At the DD-PBE0 on HSE06 geometries level, the point defect Y_Zr in monoclinic zirconia [P2₁/c] (charge +1, spin 1, about C1 symmetry, nucleus: Zr with 7 O at 2.09 to 2.17 Å, 2.17 Å from the atom with the most spin) (remark: a lower, rearranged state exists; the isotropic part is numerically unsure by about 3 MHz; the isotropic part lacks core polarization) shows a ⁹¹Zr isotropic hyperfine coupling constant of 11.6 MHz.